Cs2CdGe4 (space group Imm2), gap: HSE06, wavelength: 1550, thickness: 500 / r2SCAN+rVV10 with independent particles and HSE06's gap, at long wavelengths / zero-frequency IPA refractive index n(0) 2.72 / Δn(ω→0) in the IPA 0.611
ZrVO3(PO4) (space group R-3) / r2SCAN, of the electrons alone, at long wavelengths / n 1.847 / linear birefringence 0.008